First-principles data

isolated Al adatom at the B-type step (triangular microfacet) on Ag(111) | transition-state theory on r2SCAN+rVV10 (remark: this method missed its lab check on barriers; the adatom is metastable, as it's lower once it enters or rearranges the surface) | jump rate per path over the step edge to the lower terrace at 25 °C 180000 s⁻¹ | jump rate per path over the step edge to the lower terrace at 100 °C 5.2e+06 s⁻¹ | jump rate per path over the step edge to the lower terrace at 250 °C 2.4e+08 s⁻¹ | jump rate per path over the step edge to the lower terrace at 400 °C 2e+09 s⁻¹
single Ni adatom at a close-packed step of Ir(100) | transition-state theory on RPBE with r2SCAN+rVV10's prefactor (remark: the same calculation in r2SCAN+rVV10 missed its lab check on barriers; functionals disagree on its spin) | jump rate per path over the step edge to the lower terrace at 25 °C 0.00015 s⁻¹ | jump rate per path over the step edge to the lower terrace at 100 °C 0.30 s⁻¹ | jump rate per path over the step edge to the lower terrace at 250 °C 1800 s⁻¹ | jump rate per path over the step edge to the lower terrace at 400 °C 220000 s⁻¹
isolated In adatom at the A step of stepped Pt(111) (square microfacet) | transition-state theory on RPBE with PBEsol's prefactor (remark: the same calculation in r2SCAN+rVV10 missed its lab check on barriers) | jump rate per path over the step edge to the lower terrace at 25 °C 2.4e+10 s⁻¹ | jump rate per path over the step edge to the lower terrace at 100 °C 5.5e+10 s⁻¹
isolated Cr adatom at the B-type step (triangular microfacet) on Rh(111) | transition-state theory on r2SCAN+rVV10 with PBEsol's prefactor (remark: this method missed its lab check on barriers; the slab's magnetism may be an artefact) | jump rate per path over the step edge to the lower terrace at 25 °C 800 s⁻¹ | jump rate per path over the step edge to the lower terrace at 100 °C 62000 s⁻¹ | jump rate per path over the step edge to the lower terrace at 250 °C 8.8e+06 s⁻¹ | jump rate per path over the step edge to the lower terrace at 400 °C 1.4e+08 s⁻¹
isolated Sb adatom at the B-type step (triangular microfacet) on Hf(0001) | transition-state theory on r2SCAN+rVV10 with PBEsol's prefactor (remark: this method missed its lab check on barriers; the program warned about an electronic state; the slab's magnetism may be an artefact) | jump rate per path over the step edge to the lower terrace at 25 °C 6.1 s⁻¹ | jump rate per path over the step edge to the lower terrace at 100 °C 1100 s⁻¹ | jump rate per path over the step edge to the lower terrace at 250 °C 420000 s⁻¹ | jump rate per path over the step edge to the lower terrace at 400 °C 1.1e+07 s⁻¹
single Al adatom at a B-type step on Al(111) with Mg in every other edge site | transition-state theory on RPBE with r2SCAN+rVV10's prefactor (remark: the same calculation in r2SCAN+rVV10 missed its lab check on barriers; the added element's arrangement is assumed) | jump rate per path over the step edge to the lower terrace at 25 °C 210 s⁻¹ | jump rate per path over the step edge to the lower terrace at 100 °C 27000 s⁻¹ | jump rate per path over the step edge to the lower terrace at 250 °C 6.8e+06 s⁻¹ | jump rate per path over the step edge to the lower terrace at 400 °C 1.5e+08 s⁻¹
isolated Mg adatom at the B-type step (triangular microfacet) on Pd(111) | transition-state theory on RPBE with PBEsol's prefactor (remark: the same calculation in r2SCAN+rVV10 missed its lab check on barriers; the slab's magnetism may be an artefact) | jump rate per path over the step edge to the lower terrace at 25 °C 1400 s⁻¹ | jump rate per path over the step edge to the lower terrace at 100 °C 100000 s⁻¹ | jump rate per path over the step edge to the lower terrace at 250 °C 1.5e+07 s⁻¹ | jump rate per path over the step edge to the lower terrace at 400 °C 2.3e+08 s⁻¹
single Sb adatom at a close-packed step of Nb(110) | transition-state theory on PBEsol (remark: the same calculation in r2SCAN+rVV10 missed its lab check on barriers) | jump rate per path over the step edge to the lower terrace at 25 °C 6.4e-07 s⁻¹ | jump rate per path over the step edge to the lower terrace at 100 °C 0.0033 s⁻¹ | jump rate per path over the step edge to the lower terrace at 250 °C 57 s⁻¹ | jump rate per path over the step edge to the lower terrace at 400 °C 13000 s⁻¹
Mg/Mg(0001), single adatom at an A-type step | transition-state theory on r2SCAN+rVV10 (remark: this method missed its lab check on barriers) | jump rate per path over the step edge to the lower terrace at 25 °C 8.8e+09 s⁻¹ | jump rate per path over the step edge to the lower terrace at 100 °C 3e+10 s⁻¹ | jump rate per path over the step edge to the lower terrace at 250 °C 1.2e+11 s⁻¹
isolated Zn adatom at the A step of stepped Ni(111) (square microfacet) | transition-state theory on RPBE (remark: the same calculation in r2SCAN+rVV10 missed its lab check on barriers) | jump rate per path over the step edge to the lower terrace at 25 °C 4.4e+08 s⁻¹ | jump rate per path over the step edge to the lower terrace at 100 °C 2.3e+09 s⁻¹ | jump rate per path over the step edge to the lower terrace at 250 °C 1.6e+10 s⁻¹ | jump rate per path over the step edge to the lower terrace at 400 °C 4.5e+10 s⁻¹
single Co adatom at a close-packed step of Mo(110) | transition-state theory on r2SCAN+rVV10 (remark: this method missed its lab check on barriers; the search for paths was incomplete; a saddle lies slightly off the traced path; functionals disagree on its spin; the slab's magnetism may be an artefact) | jump rate per path over the step edge to the lower terrace at 25 °C 0.014 s⁻¹ | jump rate per path over the step edge to the lower terrace at 100 °C 10 s⁻¹ | jump rate per path over the step edge to the lower terrace at 250 °C 20000 s⁻¹ | jump rate per path over the step edge to the lower terrace at 400 °C 1.3e+06 s⁻¹
isolated Au adatom at the A step of stepped Os(0001) (square microfacet) | transition-state theory on PBEsol with r2SCAN+rVV10's prefactor (remark: the same calculation in r2SCAN+rVV10 missed its lab check on barriers) | jump rate per path over the step edge to the lower terrace at 25 °C 4.6e+09 s⁻¹ | jump rate per path over the step edge to the lower terrace at 100 °C 1.4e+10 s⁻¹ | jump rate per path over the step edge to the lower terrace at 250 °C 4.9e+10 s⁻¹